Simulation summary

When MnFe2O2F4 [Pnnm] is calculated with r2SCAN+U+rVV10, the maximum altermagnetic splitting ΔE_max is 0.02 eV, the mean altermagnetic spin-splitting energy ⟨ΔE⟩ is 0.002 eV and the energy by which the lowest altermagnetic ordering is favored over its best non-AM competitor is 15.6 meV per magnetic atom.
When CrVO(PO4) [C2/c] is calculated with r2SCAN+U, the maximum altermagnetic splitting ΔE_max is 0.29 eV, the mean altermagnetic spin-splitting energy ⟨ΔE⟩ is 0.059 eV and the energy by which the lowest altermagnetic ordering is favored over its best non-AM competitor is 5.6 meV per magnetic atom.
When Ca2LuRuO6 [Pna21] is calculated with DFT-r2SCAN, the maximum altermagnetic splitting ΔE_max is 0.09 eV, the mean altermagnetic spin-splitting energy ⟨ΔE⟩ is 0.013 eV and the energy by which the lowest altermagnetic ordering is favored over its best non-AM competitor is 6.5 meV per magnetic atom.
When CoFeF6 [Imma] is calculated with r2SCAN+U, the maximum altermagnetic splitting ΔE_max is 0.28 eV, the mean altermagnetic spin-splitting energy ⟨ΔE⟩ is 0.050 eV and the energy by which the lowest altermagnetic ordering is favored over its best non-AM competitor is 1.6 meV per magnetic atom.
When MgMnCl4 [Fdd2] is calculated with r2SCAN+U+rVV10, the maximum altermagnetic splitting ΔE_max is 0.36 eV, the mean altermagnetic spin-splitting energy ⟨ΔE⟩ is 0.060 eV and the energy by which the lowest altermagnetic ordering is favored over its best non-AM competitor is 3.1 meV per magnetic atom.
We ran r2SCAN+U on Na2CuNiF6 [P21/c] and found that its maximum altermagnetic splitting ΔE_max is 0.14 eV, its mean altermagnetic spin-splitting energy ⟨ΔE⟩ is 0.031 eV and its energy by which the lowest altermagnetic ordering is favored over its best non-AM competitor is 0.0 meV per magnetic atom.
When SrCaMnSb2 [Pna21] is calculated with DFT-r2SCAN, the maximum altermagnetic splitting ΔE_max is 0.13 eV, the mean altermagnetic spin-splitting energy ⟨ΔE⟩ is 0.016 eV and the energy by which the lowest altermagnetic ordering is favored over its best non-AM competitor is 10.6 meV per magnetic atom.
We ran r2SCAN+U+rVV10 on Ni2MnCl6 [Pnnm] and found that its maximum altermagnetic splitting ΔE_max is 0.30 eV, its mean altermagnetic spin-splitting energy ⟨ΔE⟩ is 0.050 eV and its energy by which the lowest altermagnetic ordering is favored over its best non-AM competitor is 13.5 meV per magnetic atom.